Computed values

According to r2SCAN molecular dynamics, the recoil ejection of Cl from the surface of initially bare TiN(111), ending in Ti, then modified (N replaced by 3 Cl: 1.1 per nm²) (kick along the outward normal to the Cl atom, which has 3 Cl-Ti bonds to the surface and is outermost, 0.93 nm² cell at 0 K) (remark: not checked against measurements) has an estimated final outward KE of ejected Cl following a recoil of 5.44 eV of 0.22 eV and an estimated final outward KE of ejected Cl following a recoil of 7.338 eV of 2.15 eV.
According to r2SCAN molecular dynamics, the recoil ejection of Cl from the surface of rearranged form of bare monoclinic HfO2(001), then modified (added HCl: 0.9 per nm²) (kick along the outward normal to the Cl atom, which has 2 Cl-Hf bonds to the surface and lies 0.86 Å below the highest atom, 1.06 nm² cell at 0 K) (remark: not checked against measurements) has an estimated final outward KE of ejected Cl following a recoil of 7.289 eV of 0.47 eV and an estimated final outward KE of ejected Cl following a recoil of 8.573 eV of 1.79 eV.
At the r2SCAN molecular dynamics level, the recoil ejection of Cl from the surface of initially bare cubic TaN(100), then modified (added Cl: 2.6 per nm²) (kick along the outward normal to the Cl atom, which has 1 Cl-Ta bond to the surface and is outermost, 0.77 nm² cell at 0 K) (remark: not checked against measurements; the fragment may still share charge with the slab where its flight was stopped) shows an estimated final outward KE of ejected Cl following a recoil of 4.657 eV of 0.14 eV.